First-principles data

| crystal | system | theory | remark | result |
|---|---|---|---|---|
| otherwise clean Si(001)-(2×1) surface | band of the bend of SiH bonded to three Si (4 modes per cell) at the reacting site before the step H* + H* → H2(g) (at the two atoms of one dimer (Si-H and Si-H)), 2.4 nm² cell | DFT-PBEsol | not checked against measurements; rough, from few k-points | in-plane IR intensity per cell (x + y) 1300 km/mol |
| amorphous SiO2 with a surface OH density of 4.1 nm⁻² | band of the O-H stretch of OH bonded to Si (2 modes per cell), 1.5 nm² cell | HSE06-D3(BJ) | not checked against measurements; one small patch, and a learned potential made the glass | IR intensity per cell from the dynamic dipole normal to the surface 74 km/mol |